rev-vdW-DF2 predicts that the band of the bend of SiH bonded to three Si (4 modes per cell) at the reacting site before the step Si2H6(g) → SiH3* + SiH3* (at two bonded surface atoms (bare Ge and bare Ge)) on H/Si(110) (H-capped everywhere but the reacting site) (supercell cross-section 1.3 nm²) (remark: not checked against measurements) has an infrared intensity (per cell, field normal to the surface) of 2.3 km/mol.
rev-vdW-DF2 predicts that the band of the Si-H stretch of SiH2 bonded to two O (2 modes per cell) at the reacting site after the step O-H* + O-SiH3* → (O)2SiH2* + H2 (earlier: SiH3(NiPr2) binds at O-H and loses NiPr2 as HNiPr2) on amorphous SiO2 with a surface OH density of 4.1 nm⁻² (supercell cross-section 1.5 nm²) (remark: not checked against measurements; one small patch, and a learned potential made the glass; the product may have lower forms) has an infrared intensity (per cell, field normal to the surface) of 63 km/mol.